Calculations on the (112̄0) Zr₄C₃N surface [#166] (8.3 Å thick) with r²SCAN (remark: doubtful: it includes the strain energy of another functional's geometry) yield a specific surface energy of 3.33 J m⁻². Calculations on the (001) Ta₂TiGe₂Si₄ surface [#21] (20.1 Å thick) with PET-MAD-S 1.6 (machine-learned potential) yield a specific surface energy of 2.38 J m⁻². Calculations on the (110) half-Heusler HfNiSi surface (4.0 Å thick) with PET-OMat-S (machine-learned potential) yield a specific surface energy of 2.07 J m⁻². With LDA, we obtain for the (010) RbCuBr₃ surface [#60] (6.1 Å thick) (remark: not the ground state; doubtful: it includes the strain energy of another functional's geometry) a specific surface energy of 0.19 J m⁻². With PBEsol, we obtain for the (112̄0) CoAuTl₂Al₂ surface [#166] (6.3 Å thick) (remark: doubtful: it includes the strain energy of another functional's geometry) a specific surface energy of 1.10 J m⁻². With PBEsol, we obtain for the (100) AlNO₄ surface [#4] (11.6 Å thick) a specific surface energy of -0.54 J m⁻². Calculations on the (010) surface of M-YTaO4 [C2/c] (16.6 Å film) with SevenNet-l3i5+D3(BJ) (machine-learned potential) yield a specific surface energy of 1.56 J m⁻². With LDA, we obtain for the (100) HfGeO₄ surface [#65] (9.7 Å thick) a specific surface energy of 1.32 J m⁻². Calculations on the (111) surface of Na2O [Fm-3m] (19.2 Å film) with PBE yield a specific surface energy of 0.38 J m⁻². With PET-OMAD-S (machine-learned potential), we obtain for the (001) m-ZrO₂ surface (7.8 Å thick) a specific surface energy of 1.44 J m⁻². Experimentally, ZrO2 (monoclinic, P21/c) has a mean surface energy of 1.9 J/m² (surface enthalpy, derived from experimental data). Calculations on the (110) surface of L10 NiCu [P4/mmm] (10.6 Å film) with BLYP yield a specific surface energy of 1.60 J m⁻². Calculations on the (110) CuPt surface [#123] (7.8 Å thick) with LDA (remark: doubtful: it includes the strain energy of another functional's geometry) yield a specific surface energy of 2.24 J m⁻².